Simulation summary

crystal & space group & system & experiment & theory & remark & result \\
\hline
AuCd-type NbPt & - & +5.4% shear, axes [010] and [001] & - & PET-OMat-S (machine-learned potential) & - & lowest optical phonon at the zone centre (negative if imaginary) 78.15 cm⁻¹ \\
monoclinic Hg2Te2Se3S & Cm & - & - & r²SCAN+D3(BJ) & - & lowest optical phonon at the zone centre (negative if imaginary) -44.85 cm⁻¹ \\
tetragonal Fe3Zn & P4/mmm & - & - & GGA-PBEsol & doubtful: it relaxed to a cell whose proportions differ from the given one's by over 8% & lowest optical phonon at the zone centre (negative if imaginary) 140.1 cm⁻¹ \\
CaPt2GaSi & I4mm & - & - & PET-OMat-S (machine-learned potential) & - & lowest optical phonon at the zone centre (negative if imaginary) 76.95 cm⁻¹ \\
tetragonal CdSiN2 & I-42d & pressurized to 20 GPa & - & LDA & - & lowest optical phonon at the zone centre (negative if imaginary) 129.3 cm⁻¹; mean electronic relative permittivity 5.512; long-wavelength refractive index (mean over directions) 2.348; birefringence (extraordinary less ordinary index) -0.069 \\
Ca2Rh3As & R-3m & - & - & PET-OMAD-S (machine-learned potential) & - & lowest optical phonon at the zone centre (negative if imaginary) 97.94 cm⁻¹ \\
hexagonal diamond elemental silicon & - & (0001) in-plane biaxial strain of +0.75% & unstrained Si (diamond cubic, Fd-3m): thermal conductivity = 150 W/(m K) (300 K); unstrained Si (diamond, Fd-3m): thermal conductivity = 1.5 W/(cm K), or 150 W/(m K), thermal conductivity = 1.48 W/(cm K) (300 K) & PET-OMat-S (machine-learned potential) & - & lowest optical phonon at the zone centre (negative if imaginary) 116.6 cm⁻¹; mean lattice thermal conductivity at 300 K 106.5 W/(m K); lattice thermal conductivity across the c axis at 300 K 109.0 W/(m K); lattice thermal conductivity along the c axis at 300 K 101.5 W/(m K); mean lattice thermal conductivity at 300 K with a single isotope of each element 112.5 W/(m K) \\
monoclinic WV2S2Se4 & Cm & - & - & r²SCAN+D3(BJ) & - & lowest optical phonon at the zone centre (negative if imaginary) 83.84 cm⁻¹ \\
orthorhombic ordered BaSe0.25Te0.75 & Cmmm & - & - & r²SCAN & - & lowest optical phonon at the zone centre (negative if imaginary) 44.76 cm⁻¹; mean electronic relative permittivity 5.198; long-wavelength refractive index (mean over directions) 2.280 \\
Rh3P3I5Br & P31m & - & - & r²SCAN+D3(BJ) & - & lowest optical phonon at the zone centre (negative if imaginary) 42.59 cm⁻¹ \\
Mg2Zn2S3Te & P3m1 & at 6 GPa & - & GGA-PBEsol & - & lowest optical phonon at the zone centre (negative if imaginary) 19.97 cm⁻¹ \\
rhombohedral LaHBrI & R3m & pressurized to 0.5 GPa & - & r²SCAN+D3(BJ) & - & lowest optical phonon at the zone centre (negative if imaginary) 83.03 cm⁻¹ \\
SnGe5Si2 & Amm2 & - & - & GFN1-xTB (tight binding) & - & lowest optical phonon at the zone centre (negative if imaginary) 33.80 cm⁻¹ \\
tetragonal Ti3Pt4 & I4/mmm & - & - & r²SCAN & - & lowest optical phonon at the zone centre (negative if imaginary) 62.87 cm⁻¹ \\
Ge7S2SeTe4 & R3m & - & - & PET-MAD-S 1.6 (machine-learned potential) & - & lowest optical phonon at the zone centre (negative if imaginary) 27.62 cm⁻¹ \\
CsCl-type TiRu & - & +4.5% shear, axes [001] and [110] & - & PET-OMAD-S (machine-learned potential) & - & lowest optical phonon at the zone centre (negative if imaginary) 206.1 cm⁻¹ \\
trigonal Ga5Al3N6As2 & P3m1 & - & - & r²SCAN & - & lowest optical phonon at the zone centre (negative if imaginary) 40.18 cm⁻¹ \\
BeMg2Zn2Te5 & R3m & -1.2% uniaxial strain along [1-100] & - & GGA-PBEsol & - & lowest optical phonon at the zone centre (negative if imaginary) 23.81 cm⁻¹; mean electronic relative permittivity 7.292; long-wavelength refractive index (mean over directions) 2.700 \\
TiIrCoAl & F-43m & on the lattice of HfIrCoAl & - & GGA-PBEsol & - & lowest optical phonon at the zone centre (negative if imaginary) 150.4 cm⁻¹ \\
2H-WSe2 & P63/mmc & - & - & rev-vdW-DF2 & - & lowest optical phonon at the zone centre (negative if imaginary) 14.64 cm⁻¹ \\
Mg2Hg2Se3Te & R3m & -1% biaxial strain in the (11-20) plane & - & MACE-MPA-0 (machine-learned potential) & - & lowest optical phonon at the zone centre (negative if imaginary) 20.07 cm⁻¹ \\
rhombohedral MgSc2O & R-3m & - & - & r²SCAN & - & lowest optical phonon at the zone centre (negative if imaginary) 132.7 cm⁻¹; resistivity from phonons at 300 K (in the basal plane) 45.61 μΩ cm; resistivity from phonons at 300 K (along c) 59.23 μΩ cm; electron-phonon coupling constant λ 0.425; electrons' mean free path at 300 K 4.584 nm \\
hexagonal InSn & P6_3/mmc & - & - & HSE06 & - & lowest optical phonon at the zone centre (negative if imaginary) 71.26 cm⁻¹ \\
trigonal W2Mo2S7Se & P3m1 & (0001) in-plane biaxial strain of -0.75% & - & rVV10 & - & lowest optical phonon at the zone centre (negative if imaginary) 16.86 cm⁻¹ \\